formula	space group	system	method	remark	result
Be7Zn24SiTe32(110) surface	P-43m	-	r2SCAN	-	surface energy σ 0.28 J m-2
SnTeO4F2	P2/c	-	HSE06	-	calculated smallest valence-to-conduction band separation at the same k-point 3.43 eV; calculated E_g (with SOC) 3.26 eV
LiCuP2N4	C2221	-	the study of doping limits (r2SCAN, against HSE06's band edges)	-	n-type doping limit (E_CBM − E_F) 3.77 eV; p-type pinning energy relative to the VBM -1.24 eV
KSc2Ta7C9	P4/mmm	-	r2SCAN	-	atomic volume 12.8 Å^3/atom
Ni23Li2O24	R-3m	-	r2SCAN+U	-	density 6.54 g cm⁻³; formation energy ΔE_cp relative to the most competing phases 3 meV/atom
orthorhombic zinc silicon nitride	-	-	r2SCAN	-	bulk modulus B_0 214 GPa
Pa2Pt2Y2Ce7O24	Immm	-	r2SCAN	-	density 8.18 g cm⁻³; formation energy ΔE_cp relative to the most competing phases 36 meV/atom; cohesion energy 6.90 eV atom⁻¹
Al4CuNa3O8	P1	-	r2SCAN	-	density 3.22 g cm⁻³; formation energy ΔE_cp relative to the most competing phases 59 meV/atom; cohesion energy 5.39 eV atom⁻¹
Sc2Te2Se	R-3m	elements: metals	r2SCAN	another defect is cheaper	lowest energy change on exchanging the positions of two dissimilar atoms 5.80 eV
CaZrN2	C2/c	-	r2SCAN	-	density 5.01 g cm⁻³; formation energy ΔE_cp relative to the most competing phases 40 meV/atom; cohesion energy 6.07 eV atom⁻¹
Mg5Sr3Se8	R-3m	-	r2SCAN	-	optical dielectric constant calculated with r2SCAN 5.50
Al8Mg8LaCaSrCsN16(210) surface	I-4	-	r2SCAN	-	surface energy σ 1.31 J m-2